[HSE06] Zn4S3Te (space group R3m, No. 160), (11-20) surface plane, 5.9 Å thin film: electron affinity χ = 3.20 eV
[GFN1-xTB (tight binding)] Pb5STe4 (space group Immm, No. 71): GH = 46.67 GPa, Young's modulus E in the Hill approximation = 120.7 GPa, maximum zone-centre vibrational frequency of the computational cell = 249.4 cm^-1, νH = 0.293, longitudinal wave velocity of the polycrystalline aggregate = 4.170 km/s, speed of sound (shear waves, polycrystal) = 2.257 km/s